## hexagonal KZnP (11-20) surface (space group P6₃/mmc), 10.1 Å film
HSE06 results
electron affinity χ: 2.35 eV

## orthorhombic Zr₃Ge₂SiN₈ (space group Imm2), indium on the zirconium site (In_Zr) (6-fold site), 1 in 6
HSE06 results
calculated highest occupied to lowest unoccupied eigenvalue gap: 0.000 eV

## trigonal Rh₂NiZn₃ (10-10) surface (space group P-3m1), 3.6 Å film
PBEsol results
work function: 4.68 eV

## orthorhombic ordered CdS₀.₆Se₀.₄ (100) surface (space group Immm), 5.8 Å film
r2SCAN results
work function: 5.04 eV

## triclinic Rh₃Al₂Pt₂₂ (space group P1), close pair
HSE06 results
remark: doubtful: it includes the strain energy of another functional's geometry
energy of the pair relative to the two isolated defects: 0.254 eV

## monoclinic Mg₃Y₂Si₃N₈ (space group Pm), neutral native yttrium interstitial (Yᵢ), 32-atom cell
HSE06 results
calculated highest occupied to lowest unoccupied eigenvalue gap: 1.008 eV
total spin moment per cell: 1 Bohr magnetons
highest spin moment of any atom: 0.095 Bohr magnetons

## Ba₂CdB₂O₆, (100) thin film, about 8 Å thick
r2SCAN results
calculated minimum vertical band gap: 3.192 eV

## Rh₂Co, (0001) thin film, about 13 Å thick ({111} on the underlying cubic axes), with Ir for the outermost Rh
PBEsol results
work function: 5.65 eV